According to hybrid DFT (HSE06), a (11-20)-oriented surface of RhCu2Al3 in P-3m1, no. 164 (thickness t = 6.3 Å) has a work function φ of 4.82 eV.
At the r2SCAN+SOC level, the (010) surface of Ti3Pt2PdZn2Al in Amm2 (6.4 Å film) shows a work function φ of 4.45 eV.
At the DFT-LDA level, a (110)-oriented surface of α-zirconium monosilicide in Pnma, no. 62 (thickness t = 9.9 Å) shows a work function φ of 4.19 eV.
At the DFT (r2SCAN) level, a (001) film of V4Pd5 (about 7 Å thick) shows a work function φ of 4.35 eV.
At the HISS level, a (11-20)-oriented surface of Mg2YPd4Al in R-3m, no. 166 (thickness t = 9.0 Å) shows a work function φ of 3.87 eV.
At the r2SCAN+SOC level, the (100) surface of Ca2Pt2In in C2/c (4.8 Å film) shows a work function φ of 3.05 eV.
At the DFT (PBEsol) level, the (11-20) surface of BaGaGeH in P3m1 (6.5 Å film) shows a work function φ of 3.71 eV.
At the r2SCAN+D3(BJ)-ATM level, a (010)-oriented surface of NbW2Mo3 in Cmmm, no. 65 (thickness t = 19.0 Å) shows a work function φ of 3.85 eV.
According to hybrid DFT (HSE06), a (100)-oriented film of Pt2Pd3Zn2 (≈13-Å-thick layer with the outermost Pd substituted by Ni, indices in the ordered crystal's lattice basis) has a work function φ of 4.50 eV.
At the r2SCAN+rVV10 level, the (001) surface of Ru3Rh2CoAl6 in Immm (18.8 Å film) shows a work function φ of 4.81 eV.
At the DFT (PBEsol) level, the (110) surface of MgRhPdZn in F-43m (8.6 Å film) shows a work function φ of 4.41 eV.
According to hybrid DFT (HSE06), a nanosheet of NbMoS3Se (remark: doubtful) has a work function φ of 6.08 eV.
At the vdW-DF-cx level, a (100)-oriented surface of BaAuBiSe3 in P21/m, no. 11 (thickness t = 8.4 Å) shows a work function φ of 4.49 eV.
At the DFT (PBEsol) level, a (100)-oriented surface of NbPd8 in I4/mmm, no. 139 (thickness t = 16.5 Å) shows a work function φ of 4.85 eV.
At the DFT (PBEsol) level, a (311)-oriented surface of cubic Pu3Ga (thickness t = 8.0 Å) (remark: not the ground state) shows a work function φ of 3.17 eV.
According to r2SCAN+SOC, a (100)-oriented surface of Cu7GaSi2 in I4/mmm, no. 139 (thickness t = 5.9 Å) has a work function φ of 4.61 eV.
At the DFT (r2SCAN) level, a (10-10)-oriented surface of Ru2Ir2CuAl3 in R-3m, no. 166 (thickness t = 4.9 Å) shows a work function φ of 4.78 eV.
At the hybrid DFT (HSE06) level, a (110)-oriented film of RhPdZnGa (thickness ≈ 8 Å, Cd substituted for the outermost Ga) (remark: doubtful) shows a work function φ of 4.38 eV.
According to HISS, the (100) surface of Sr2Ag2Ga in C2/c (5.0 Å film) has a work function φ of 2.46 eV.
At the optB88-vdW level, a (110)-oriented surface of IrRhZnAl in F-43m, no. 216 (thickness t = 10.5 Å) shows a work function φ of 5.03 eV.
At the DFT (PBEsol) level, the (111) surface of Sc6Sn2N in Fm-3m (20.5 Å film) shows a work function φ of 3.84 eV.
According to vdW-DF3-opt1, the (010) surface of HfMoSb4 in Cm (9.0 Å film) has a work function φ of 4.58 eV.
According to SCAN+rVV10, a (10-10)-oriented surface of Hf2Zr7 in P-62m, no. 189 (thickness t = 22.4 Å) has a work function φ of 4.30 eV.
According to DFT (r2SCAN), a (101)-oriented surface of BaSc4Al5 in P4/mmm, no. 123 (thickness t = 13.6 Å) has a work function φ of 3.20 eV.